First-principles data

Within ωB97M-V//r²SCAN+rVV10, the etch step HBr(g) → Br (on 2 Sr) + H (on 1 O) (HBr splitting its H-Br bond, starting over Sr and O) on hydroxylated tetragonal SrTiO3(001), SrO-ended, with 3.3 OH that bridge two Sr and 3.3 lattice OH per nm² (1.21 nm² supercell) (remark: not checked against measurements; the surface is metastable, as it has a lower form) is found to have a reaction energy (from the separated reactants to the product) of -2.23 eV and an energy of the same dissociation (from the separated reactants to its lowest product found, which may be bonded otherwise than in the equation) of -2.31 eV.

the reaction Si(CH3)(OC(CH3)(CHC(CH3)(O)))* → acac* + SiCH3* on Ni(111) (acac: acetylacetonate) was studied in r²SCAN+rVV10//rev-vdW-DF2 (remark: not checked against measurements), where its reaction energy (each species adsorbed separately) equals 0.22 eV.

The reaction WF6 → WF5* + F* at a full inhibitor layer of acetic acid (bound by AcOH + OH* → C2H3O2* + H2O; 5.4 per nm²) on amorphous Al<sub>2</sub>O<sub>3</sub> surface bearing 7.2 OH groups per nm² (surface cell area 1.11 nm²) was studied in optB88-vdW//r²SCAN+rVV10 (remark: not checked against measurements; one patch of a glass that a learned potential made; other bonds change too; the reference layer relaxed to a lower form; the slab has a lower form), where its reaction energy (from the separated reactants to the adsorbed products) equals 0.15 eV.

The reaction [C2H3O2]* + Hf(NEtMe)4 → NEtMe* + [C2H3O2]Hf(NEtMe)3 (Hf(NEtMe)4 = tetrakis(ethylmethylamido)hafnium) at a full inhibitor layer of acetic acid (bound by AcOH + OH* → C2H3O2* + H2O; 3.4 per nm²) on amorphous SiO<sub>2</sub> surface bearing 4.1 OH groups per nm² (surface cell area 1.45 nm²) was studied in optB88-vdW//r²SCAN+rVV10 (remark: not checked against measurements; one patch of a glass that a learned potential made; the slab has a lower form), where its reaction energy (from the separated reactants to the adsorbed products) equals -1.87 eV and its reaction energy (from the separated reactants to the separated products) equals -0.66 eV.

Br atom transfer from adsorbed AlBrI<sub>2</sub> to the Al-terminated Al<sub>3</sub>Ta(110) surface, leaving AlI<sub>2</sub>* was studied in optB88-vdW//rev-vdW-DF2 (remark: this method puts whole depositions too far uphill), where its reaction energy (each species adsorbed separately) equals 0.32 eV.

the process Mo(NH<sub>3</sub>)Cl<sub>5</sub>(a) → Mo(HCl)(NH<sub>2</sub>)Cl<sub>4</sub>(a) on a β-Mo<sub>2</sub>N(001) slab terminated by Mo/N was studied in r²SCAN+rVV10//rev-vdW-DF2 (remark: this method puts whole depositions too far uphill; may include the slab's own magnetism), where its reaction energy (each species adsorbed separately) equals 2.54 eV.

Within r²SCAN+rVV10//rev-vdW-DF2, the splitting of adsorbed PH into hydrogen and phosphorus adatoms on the nickel-terminated (100) face of delta-phase Ni<sub>2</sub>Si (axes chosen so that b < a < c) (remark: not checked against measurements; the surface itself rearranges) is found to have a reaction energy (each species adsorbed separately) of -0.34 eV.

the reaction SiI* → I* + Si* on Ru/Si-terminated CsCl-type RuSi(110) was studied in RPBE//rev-vdW-DF2 (remark: not checked against measurements), where its reaction energy (each species adsorbed separately) equals 0.27 eV.

Within optB88-vdW//rev-vdW-DF2, SiH<sub>3</sub>SiH<sub>2</sub>(a) → SiH<sub>3</sub>(a) + SiH<sub>2</sub>(a) on the copper (111) surface (remark: not checked against measurements) is found to have a reaction energy (each species adsorbed separately) of 0.02 eV.

The reaction C2F3O2* + H2O → CF3COOH + OH* at a full inhibitor layer of CF3COOH (bound by CF3COOH + NH2* → C2O2F3* + NH3; 3.4 per nm²) on amorphous Si<sub>3</sub>N<sub>4</sub> film surface with NH<sub>2</sub> and NH site densities of 4.3 and 4.3 nm⁻², respectively (surface cell area 1.16 nm²) was studied in r²SCAN+rVV10 (remark: this method missed its lab check on layers' densities and losses; its edge-sharing tetrahedra may be unusually reactive; one patch of a glass that a learned potential made; the slab has a lower form), where its reaction energy (from the separated reactants to the adsorbed products) equals -0.81 eV, its reaction energy (from the separated reactants to the separated products) equals 0.01 eV and its desorption energy of the gaseous product equals 0.82 eV.

Within optB88-vdW//rev-vdW-DF2, the reaction Mo((CH3)3CN)2(N(CH3)2)2* + H* → Mo((CH3)3CN)2(N(CH3)2)* + HN(CH3)2* on Si-terminated Mo3Si(110) (remark: this method puts whole depositions too far uphill) is found to have a reaction energy (each species adsorbed separately) of -0.99 eV.

hydrogen transfer from CH<sub>2</sub>CHC* to the Sc/Si-terminated ScSi(010) surface (c < a < b axis convention) to give CHCHC* and H* was studied in optB88-vdW//rev-vdW-DF2 (remark: not checked against measurements), where its reaction energy (each species adsorbed separately) equals -0.26 eV.